First-principles data

Lu-doped antipolar orthorhombic Pbca HfO2 with 6.25% Lu on the cation sites and 1.56% charge-compensating O vacancies on the O sites, clamped to the polar phase's (001) plane at -2% biaxial strain, in its own lowest orientation, one quasi-random Hf30Lu2O63 cell
functional: r2SCAN+rVV10
mean Bader charge on Lu atoms: 2.20 e
mean Bader charge on Hf atoms: 2.73 e
mean Bader charge on O atoms: -1.37 e